DFT results

- TiSi2 [Cmcm], Br trapped at a vacancy of Ti: r2SCAN (remark: not checked against measurements; the lowest interstitial has a host atom off its site, which may take a high barrier to reach) log10 of the vacancy-to-host-atom ratio at which half of the bromine is trapped at 100 °C -41.7, log10 of the vacancy-to-host-atom ratio at which half of the bromine is trapped at 400 °C -23.2, log10 of the vacancy-to-host-atom ratio at which half of the bromine is trapped at 800 °C -14.6
- trinickel silicide (Ni3Si) [Pm-3m, no. 221], bromine trapped by the nickel vacancy: PBEsol on rescaled r2SCAN geometries (remark: not checked against measurements; the small cell strains the interstitial, raising its energy) log10 of the vacancy-to-host-atom ratio at which half of the bromine is trapped at 100 °C -63.1, log10 of the vacancy-to-host-atom ratio at which half of the bromine is trapped at 400 °C -34.9, log10 of the vacancy-to-host-atom ratio at which half of the bromine is trapped at 800 °C -21.8
- TiAlN2 [I41/amd], Br trapped at a vacancy of Ti: PBEsol on rescaled r2SCAN geometries (remark: not checked against measurements; the small cell strains the interstitial, raising its energy; the lone vacancy reconstructs, with one Al atom moved from its own site to a site of Ti) log10 of the vacancy-to-host-atom ratio at which half of the bromine is trapped at 100 °C -32.7, log10 of the vacancy-to-host-atom ratio at which half of the bromine is trapped at 400 °C -18.0, log10 of the vacancy-to-host-atom ratio at which half of the bromine is trapped at 800 °C -11.2